DFT results

- 4H-SiC [P63mc], P on Si's site next to a vacancy of C, on the quasi-cubic site of C and the quasi-cubic site of Si, net spin 0 μB at charge +1 and 1 μB at charge 0, in a metastable form at charge +1: DD-r2SCAN (remark: such values missed their lab check) vertical transition energy for radiative electron capture, initial charge state +1 0.82 eV, vertical excitation energy from the defect level to the CBM, initial charge state 0 1.89 eV, vertical transition energy for radiative hole capture, initial charge state 0 1.61 eV, vertical hole photoionization energy of the defect in charge state +1 2.68 eV
- InGaZnO4 [P2/m, #10], Si-N pair (Si(Ga)–N(O)), cation-ordered structure, O site coordinated by 2 Ga + 2 Zn (mean distance 2.03 Å), total magnetic moment 1 μB for q = +1 and 0 μB for q = 0: HISS (remark: such values missed their lab check) vertical transition energy for radiative electron capture, initial charge state +1 0.52 eV, vertical excitation energy from the defect level to the CBM, initial charge state 0 3.23 eV, vertical transition energy for radiative hole capture, initial charge state 0 0.82 eV, vertical hole photoionization energy of the defect in charge state +1 3.52 eV
- monoclinic ZrO2, As-on-O substitution, 3-coordinate O site, mean O–Zr bond length 2.09 Å, spin-only moments 1 μB (charge +6) and 0 μB (charge +5), charge +5 in a higher-lying local minimum: DD-r2SCAN (remark: it has rearranged away from the named sites; one charge is never the lowest (negative U); an unsure charge correction; such values missed their lab check) vertical transition energy for radiative electron capture, initial charge state +6 2.92 eV, vertical excitation energy from the defect level to the CBM, initial charge state +5 5.90 eV
- alpha-quartz SiO2 [P3221, #154], Zr-S pair (Zr(Si)–S(O)), total magnetic moment 1 μB for q = +1 and 0 μB for q = 0: HISS (remark: it has rearranged away from the named sites; such values missed their lab check) vertical transition energy for radiative electron capture, initial charge state +1 4.43 eV, vertical excitation energy from the defect level to the CBM, initial charge state 0 7.65 eV, vertical transition energy for radiative hole capture, initial charge state 0 1.33 eV, vertical hole photoionization energy of the defect in charge state +1 4.54 eV
- bixbyite In2O3, Mn-on-In substitution, 6-coordinate In site, mean In–O bond length 2.19 Å, spin-only moments 3 μB (charge +1) and 4 μB (charge 0), charge +1 in a higher-lying local minimum: DD-r2SCAN (remark: such values missed their lab check) vertical transition energy for radiative electron capture, initial charge state +1 0.25 eV, vertical excitation energy from the defect level to the CBM, initial charge state 0 2.90 eV
- cubic Y2O3 [Ia-3, #206], Y vacancy, Y site, CN = 6 (O), d_avg = 2.28 Å, M = 1 μB (q = 0), 0 μB (q = -1): HISS (remark: one charge is never the lowest (negative U); the host also self-traps holes; such values missed their lab check) vertical transition energy for radiative hole capture, initial charge state -1 0.87 eV, vertical hole photoionization energy of the defect in charge state 0 4.26 eV
- wurtzite AlN [P63mc], interstitial N, net spin 1 μB at charge 0 and 0 μB at charge -1: HISS (remark: such values missed their lab check) vertical transition energy for radiative electron capture, initial charge state 0 2.07 eV, vertical excitation energy from the defect level to the CBM, initial charge state -1 4.85 eV, vertical transition energy for radiative hole capture, initial charge state -1 1.77 eV, vertical hole photoionization energy of the defect in charge state 0 4.54 eV
- HfO2 [Pca21, #29], C-on-O substitution, 4-coordinate O site, mean O–Hf bond length 2.18 Å, spin-only moments 0 μB (charge +4) and 1 μB (charge +3), charge +4 in a higher-lying local minimum: DFT (r2SCAN) (remark: it has rearranged away from the named sites; such energies were too low in their lab check) vertical transition energy for radiative electron capture, initial charge state +4 1.92 eV, vertical excitation energy from the defect level to the CBM, initial charge state +3 4.71 eV, vertical transition energy for radiative hole capture, initial charge state +3 0.23 eV, vertical hole photoionization energy of the defect in charge state +4 3.02 eV
- rutile GeO2, Hg-on-Ge substitution, total magnetic moment 2 μB for q = 0 and 1 μB for q = -1: HISS (remark: such values missed their lab check) vertical transition energy for radiative electron capture, initial charge state 0 1.96 eV, vertical excitation energy from the defect level to the CBM, initial charge state -1 3.82 eV, vertical transition energy for radiative hole capture, initial charge state -1 1.22 eV, vertical hole photoionization energy of the defect in charge state 0 3.08 eV
- HfZrO4 [Pc, #7], vacancy-Si pair (V(O)–Si(Hf)), O site, CN = 2 Hf + 2 Zr, ⟨d⟩ = 2.19 Å, M = 1 μB (q = +1) and 0 μB (q = 0), metastable geometry for q = 0: DFT (r2SCAN) (remark: one charge is never the lowest (negative U); the host also self-traps holes; such energies were too low in their lab check) vertical transition energy for radiative hole capture, initial charge state 0 2.62 eV, vertical hole photoionization energy of the defect in charge state +1 4.18 eV
- β-Si3N4, H-H pair (H(i)–H(i)), net spin moment: 1 μB for charge -1, 0 μB for charge -2, metastable defect configuration for charge -1: DD-r2SCAN (remark: one charge is never the lowest (negative U); the pair isn't bound at some charges; such values missed their lab check) vertical transition energy for radiative electron capture, initial charge state -1 2.08 eV, vertical excitation energy from the defect level to the CBM, initial charge state -2 4.98 eV, vertical transition energy for radiative hole capture, initial charge state -2 1.97 eV, vertical hole photoionization energy of the defect in charge state -1 4.87 eV
- sapphire (Al2O3), W interstitial, total magnetic moment 2 μB for q = +2 and 1 μB for q = +1: hybrid DFT (HSE06) (remark: such energies were too low in their lab check) vertical transition energy for radiative electron capture, initial charge state +2 1.56 eV, vertical excitation energy from the defect level to the CBM, initial charge state +1 3.77 eV, vertical transition energy for radiative hole capture, initial charge state +1 4.34 eV, vertical hole photoionization energy of the defect in charge state +2 6.55 eV